crystal; space group; system; method; remark; result
AlAgPtMo; F-43m; -; PET-OMat-S (machine-learned potential); doubtful: the cell is unstable against strain in DFT; "second-order elastic constant C11 157.4 GPa; second-order elastic constant C12 175.6 GPa; second-order elastic constant C44 77.78 GPa"
Sr3Pb5O8; I4mm; -; SevenNet-l3i5 (machine-learned potential); -; "second-order elastic constant C11 37.88 GPa; second-order elastic constant C12 72.09 GPa; second-order elastic constant C13 17.67 GPa; second-order elastic constant C33 28.59 GPa; second-order elastic constant C44 9.63 GPa"
AgTaF6; P42/mcm; -; PET-MAD-S 1.6 (machine-learned potential); -; "second-order elastic constant C11 52.48 GPa; second-order elastic constant C12 40.21 GPa; second-order elastic constant C13 30.78 GPa; second-order elastic constant C33 51.10 GPa; second-order elastic constant C44 -3.64 GPa"
Hf2AgN3; P-3m1; -; BEEF-vdW; doubtful: the cell is unstable against strain in DFT; "second-order elastic constant C11 338.9 GPa; second-order elastic constant C12 135.0 GPa; second-order elastic constant C13 74.15 GPa; second-order elastic constant C33 183.6 GPa; second-order elastic constant C44 -34.88 GPa"
SnU; Pm-3m; -; GGA-PBEsol; doubtful: the cell is unstable against strain in DFT; "second-order elastic constant C11 54.62 GPa; second-order elastic constant C12 105.1 GPa; second-order elastic constant C44 47.68 GPa"
NiYO2; P4/mmm; in the unit cell of LaNiO2; HISS; doubtful; "second-order elastic constant C11 242.6 GPa; second-order elastic constant C12 132.6 GPa; second-order elastic constant C13 -7.60 GPa; second-order elastic constant C33 221.2 GPa; second-order elastic constant C44 -0.10 GPa; maximum local spin moment 1.008 μ_B"
RuMo; Pm-3m; -; PET-OMat-S (machine-learned potential); doubtful: the cell is unstable against strain in DFT; "second-order elastic constant C11 47.88 GPa; second-order elastic constant C12 351.6 GPa; second-order elastic constant C44 80.51 GPa"
Bi2PbMg; P4/mmm; -; PET-OMat-S (machine-learned potential); -; "second-order elastic constant C11 39.50 GPa; second-order elastic constant C12 46.70 GPa; second-order elastic constant C13 33.82 GPa; second-order elastic constant C33 63.03 GPa; second-order elastic constant C44 9.27 GPa"
Ru6BSi2; P-62m; -; GGA-PBEsol; doubtful: the cell is unstable against strain in DFT; "second-order elastic constant C11 333.2 GPa; second-order elastic constant C12 373.9 GPa; second-order elastic constant C13 189.9 GPa; second-order elastic constant C33 512.1 GPa; second-order elastic constant C44 162.8 GPa"
ZnPb4S4Se; R3m; -; PET-OMAD-S (machine-learned potential); -; "second-order elastic constant C11 26.65 GPa; second-order elastic constant C12 89.49 GPa; second-order elastic constant C13 43.10 GPa; second-order elastic constant C33 86.17 GPa; second-order elastic constant C44 4.30 GPa"
CsCd4N2As; P4/mmm; -; GGA-PBEsol; -; "second-order elastic constant C11 96.22 GPa; second-order elastic constant C12 29.12 GPa; second-order elastic constant C13 16.58 GPa; second-order elastic constant C33 57.99 GPa; second-order elastic constant C44 -3.35 GPa"
FeLa2Te; R-3m; -; SevenNet-l3i5 (machine-learned potential); -; "second-order elastic constant C11 32.97 GPa; second-order elastic constant C12 50.87 GPa; second-order elastic constant C13 24.66 GPa; second-order elastic constant C33 71.68 GPa; second-order elastic constant C44 -8.51 GPa"
ZrCdN2; I41/amd; -; GGA-PBEsol; doubtful: two programs disagree under PBEsol; "second-order elastic constant C11 335.5 GPa; Poisson's ratio (Hill) 0.300; vL (polycrystal) 6.254 km s⁻¹"
LuYO3; R-3c; -; SevenNet-l3i5+D3(BJ) (machine-learned potential); -; "second-order elastic constant C11 -70.63 GPa; second-order elastic constant C12 523.5 GPa; second-order elastic constant C13 74.16 GPa; second-order elastic constant C33 171.7 GPa; second-order elastic constant C44 61.66 GPa"
Al4AuNi2; R-3m; -; EAM (force field); -; "second-order elastic constant C11 99.59 GPa; second-order elastic constant C12 103.4 GPa; second-order elastic constant C13 88.34 GPa; second-order elastic constant C33 100.7 GPa; second-order elastic constant C44 26.83 GPa"
In3ZnPt4Y2; P-4m2; -; SevenNet-0 (machine-learned potential); -; "second-order elastic constant C11 95.72 GPa; second-order elastic constant C12 104.3 GPa; second-order elastic constant C13 97.76 GPa; second-order elastic constant C33 161.9 GPa; second-order elastic constant C44 13.01 GPa"
U2Fe3Sn; P63/mmc; -; MACE-MPA-0 (machine-learned potential); -; "second-order elastic constant C11 185.2 GPa; second-order elastic constant C12 145.3 GPa; second-order elastic constant C13 112.2 GPa; second-order elastic constant C33 208.8 GPa; second-order elastic constant C44 -4.75 GPa"
ZrCaO3; R-3c; -; rigid-ion Morse (force field); -; "second-order elastic constant C11 336.4 GPa; second-order elastic constant C12 156.0 GPa; second-order elastic constant C13 123.4 GPa; second-order elastic constant C33 234.6 GPa; second-order elastic constant C44 -185.9 GPa"
Ni2Co3Fe2; R3m; -; SevenNet-0 (machine-learned potential); -; "second-order elastic constant C11 469.1 GPa; second-order elastic constant C12 318.1 GPa; second-order elastic constant C13 247.3 GPa; second-order elastic constant C33 450.1 GPa; second-order elastic constant C44 -55.79 GPa"
MoSc2O6; I-42m; in the unit cell of Lu2MoO6; PET-OMAD-S (machine-learned potential); -; "second-order elastic constant C11 113.1 GPa; second-order elastic constant C12 82.71 GPa; second-order elastic constant C13 41.93 GPa; second-order elastic constant C33 170.9 GPa; second-order elastic constant C44 -20.70 GPa"
K2MgSiSe4; I-42m; -; GGA-PBEsol; doubtful: the cell is unstable against strain in DFT; "second-order elastic constant C11 31.22 GPa; second-order elastic constant C12 28.83 GPa; second-order elastic constant C13 20.45 GPa; second-order elastic constant C33 64.69 GPa; second-order elastic constant C44 -17.59 GPa"
ZnBa2B2O6; R-3m; -; MACE-MPA-0+D3(BJ) (machine-learned potential); doubtful: the cell is unstable against strain in DFT; "second-order elastic constant C11 97.97 GPa; second-order elastic constant C12 234.1 GPa; second-order elastic constant C13 43.34 GPa; second-order elastic constant C33 105.4 GPa; second-order elastic constant C44 -32.55 GPa"
ZnCaSeTe; R3m; -; PET-MAD-S 1.6 (machine-learned potential); doubtful: the cell is unstable against strain in DFT; "second-order elastic constant C11 45.63 GPa; second-order elastic constant C12 22.18 GPa; second-order elastic constant C13 24.76 GPa; second-order elastic constant C33 85.93 GPa; second-order elastic constant C44 -8.15 GPa"
NbNaRb2O4; I-42m; -; SevenNet-0+D3(BJ) (machine-learned potential); -; "second-order elastic constant C11 39.44 GPa; second-order elastic constant C12 29.76 GPa; second-order elastic constant C13 29.11 GPa; second-order elastic constant C33 75.06 GPa; second-order elastic constant C44 -3.43 GPa"